| compound | symmetry | case | method | result |
|---|---|---|---|---|
| matlockite ClFPb | - | +3% biaxial strain in the (001) plane | DFT-PBE | direction-averaged hole mass m_h (harmonic mean) 1.428 m_e; E(ε) − E(0) 6.160 meV per atom; average in-plane stress (tensile positive) 1.582 GPa |
| tetragonal Cl3I3Na2Pb2 | #115 | at 1 GPa | DFT-PBE | direction-averaged hole mass m_h (harmonic mean) 0.582 m_e |